First-principles data

[PBE+D3(BJ)] NaTl-type LiZn(111) (No. 227), d_slab = 17.8 Å (remark: doubtful: the k-mesh, or the interpolation on it, may be too coarse): density of states N(E) averaged over approximately E_F ± 0.2 eV = 0.353 states/eV per atom
[DFT-PBE] Au2CdHfSn2(11-20) (No. 160), d_slab = 9.2 Å: density of states N(E) averaged over approximately E_F ± 0.2 eV = 0.571 states/eV per atom